Computed values

Q: What does r2SCAN meta-GGA give for Th$_{4}$N$_{2}$Sb$_{2}$SO (C222)?
A: The onset of strong absorption (10 per μm) is 1.244 eV, the reflectance at 589 nm is 37.97 %, the refractive index at 589 nm is 3.885, the extinction coefficient at 589 nm is 1.091, the refractive index at 193 nm is 1.644 and the extinction coefficient at 193 nm is 1.750.

Q: What does MACE-MPA-0 (machine-learned potential) give for CaPdO$_{3}$ (P6$_{3}$mc)?
A: The volume is 13.9 Å³ per atom.

Task: estimate the r2SCAN meta-GGA result for IrNi$_{11}$ (P$\bar{6}$2m).
Answer: density of states within about 0.4 eV of the Fermi level 1.347 states/eV per atom, spin polarisation near the Fermi level -72.38 % and largest spin moment on one atom 0.814 μB

Task: estimate the SevenNet-l3i5 (machine-learned potential) result for PbPdSe2O6 (C2/c).
Answer: lowest optical phonon at the zone centre (negative if imaginary) 25.50 cm⁻¹

Task: estimate the DFT (PBEsol) result for BaGd$_{2}$Se$_{3}$ (C2/m) ((100) plane strained biaxially by -0.8%).
Answer: volume 26.6 Å³ per atom

Q: What does r2SCAN meta-GGA give for zeta-phase Ta$_{4}$C$_{3}$?
A: The bulk modulus is 302 GPa.

Task: estimate the DFT (PBEsol) result for K2NaLaF6 (I4/m).
Answer: energy of formation -3.27 eV per atom

Q: What does DFT-LDA give for SrPbMgH$_{6}$ (P3m1)?
A: The volume is 11.4 Å³ per atom.

Q: What does PET-OMAD-S+D3(BJ) (machine-learned potential) give for BeCu2GeS4 (I-4)?
A: The volume is 16.3 Å³ per atom.

Task: estimate the DFT-LDA result for U$_{2}$Pt$_{2}$Sn (P4/mbm).
Answer: net moment 0.66 μB per atom

Q: What does DFT (PBEsol) give for Co$_{2}$CrGaO$_{6}$ (R3)?
A: The median energy of the optical transitions is 1.323 eV.

Q: What does r2SCAN meta-GGA give for Nb$_{4}$B$_{2}$TiSe (P$\bar{6}$m2)?
A: The energy of formation is -0.50 eV per atom.

Q: What does revTPSS give for Sc$_{2}$SiSe (R$\bar{3}$m)?
A: The calculated band gap is 0.00 eV.

Q: What does r2SCAN+D3(BJ) give for PbO2 (Pnma) (+1.5% biaxial strain in the (010) plane) (remark: doubtful: the average over energy may be far from the value at the Fermi level itself, and can even change the other way)?
A: The density of states within about 0.4 eV of the Fermi level is 0.558 states/eV per atom.

Q: What does r2SCAN meta-GGA give for cubic Laves phase ZrFe$_{2}$ ((001) plane strained biaxially by -1.5%)?
A: The net moment is 1.10 μB per atom.
Experimentally, unstrained ZrFe2 (cubic Laves, Fd-3m) has a saturation moment per atom of 1.04 μB (polycrystal, 4.2 K, saturation magnetization).

Task: estimate the r2SCAN+rVV10 result for Rb$_{2}$NaNF$_{6}$ (Fm$\bar{3}$m).
Answer: energy of formation -1.78 eV per atom